DFT results

Compound & System & Method & Remark & C_Q(¹⁷O) [MHz] & Quadrupolar asymmetry parameter ηQ \\
\hline
amorphous InGaZnO4 with a low mass density of 4.75 g cm⁻³ & O atom (bonded to 1 In and 2 Ga at 1.83 to 2.10 Å) (the lower in coupling of 2 such), defect-free, quenched sample 6 & r2SCAN meta-GGA & such values missed their lab check; a learned potential made the glass & 4.65 & 0.64 \\